Calculations on Sc$_{2}$PdGe (space group P2$_{1}$/m) with r²SCAN yield a density ρ of 5.83 g/cc, a formation energy with respect to competing phases of 14 meV atom⁻¹, an atomisation energy per atom of 4.92 eV atom⁻¹ and an electronic density of states at the Fermi level N(E$_{F}$) of 0.17 per eV per atom.

With r²SCAN, we obtain for Ga$_{2}$Ge (space group Amm2) a density ρ of 5.40 g/cc, a formation energy with respect to competing phases of 54 meV atom⁻¹, an atomisation energy per atom of 3.13 eV atom⁻¹ and an electronic density of states at the Fermi level N(E$_{F}$) of 0.21 per eV per atom.

With r2SCAN+U, we obtain for Na2FeAlMo2O10 (space group P1) a density ρ of 3.79 g/cc and a formation energy with respect to competing phases of 68 meV atom⁻¹.

With r²SCAN, we obtain for Ba$_{2}$LuO$_{3}$(O$_{2}$) (space group P2$_{1}$/c) a density ρ of 6.44 g/cc, a formation energy with respect to competing phases of 62 meV atom⁻¹ and an atomisation energy per atom of 5.50 eV atom⁻¹.

With r²SCAN, we obtain for K$_{2}$SrSi$_{4}$ (space group Ima2) a density ρ of 2.27 g/cc, a formation energy with respect to competing phases of 84 meV atom⁻¹ and an atomisation energy per atom of 3.35 eV atom⁻¹.

Calculations on Mg$_{3}$Co$_{2}$ (space group P4$_{1}$32) with revTPSS yield a density ρ of 4.16 g/cc and an electronic density of states at the Fermi level N(E$_{F}$) of 0.47 per eV per atom.

With r2SCAN+rVV10, we obtain for Bi$_{2}$SO$_{5}$ (space group Pc) a density ρ of 7.96 g/cc, a formation energy with respect to competing phases of 13 meV atom⁻¹ and an atomisation energy per atom of 4.27 eV atom⁻¹.

With r2SCAN+U, we obtain for wurtzite CoO (space group P63mc) a density ρ of 5.21 g/cc and a formation energy with respect to competing phases of -72 meV atom⁻¹. In experiments on CoO (Fm-3m), the density is 6.44 g/cm³ (single crystal, 298 K).

With r2SCAN+D4, we obtain for Bi2GeSb2Te4 (space group P-3m1) a density ρ of 7.11 g/cc, a formation energy with respect to competing phases of 37 meV atom⁻¹ and an electronic density of states at the Fermi level N(E$_{F}$) of 0.02 per eV per atom.

With r2SCAN+U, we obtain for Fe$_{3}$GaO$_{4}$F$_{4}$ (space group P2$_{1}$/m) a density ρ of 4.84 g/cc and a formation energy with respect to competing phases of 20 meV atom⁻¹.

With r²SCAN, we obtain for Mn$_{2}$Ni$_{2}$SbAs (space group I$\bar{4}$2d) a density ρ of 7.39 g/cc, an atomisation energy per atom of 3.91 eV atom⁻¹ and an electronic density of states at the Fermi level N(E$_{F}$) of 0.31 per eV per atom.

Calculations on Cs$_{2}$Sr(TeO$_{4}$)(TeO$_{3}$) (space group P3m1) with r²SCAN yield a density ρ of 4.16 g/cc, a formation energy with respect to competing phases of 60 meV atom⁻¹ and an atomisation energy per atom of 4.03 eV atom⁻¹.

With r²SCAN, we obtain for MoO (space group P$\bar{1}$) a density ρ of 7.90 g/cc, a formation energy with respect to competing phases of 75 meV atom⁻¹ and an atomisation energy per atom of 5.74 eV atom⁻¹.

With r²SCAN, we obtain for PbZr$_{2}$O$_{2}$ (space group I4/mmm) a density ρ of 8.58 g/cc, a formation energy with respect to competing phases of 106 meV atom⁻¹, an atomisation energy per atom of 6.25 eV atom⁻¹ and an electronic density of states at the Fermi level N(E$_{F}$) of 0.48 per eV per atom.

Calculations on ZnInTe (space group P$\bar{4}$m2) with r2SCAN+rVV10 yield a density ρ of 6.13 g/cc, a formation energy with respect to competing phases of 104 meV atom⁻¹, an atomisation energy per atom of 2.53 eV atom⁻¹ and an electronic density of states at the Fermi level N(E$_{F}$) of 0.28 per eV per atom.

With r2SCAN+rVV10, we obtain for ZnSn2Sb2 (space group R-3m) a density ρ of 5.67 g/cc, a formation energy with respect to competing phases of 54 meV atom⁻¹, an atomisation energy per atom of 2.85 eV atom⁻¹ and an electronic density of states at the Fermi level N(E$_{F}$) of 0.16 per eV per atom.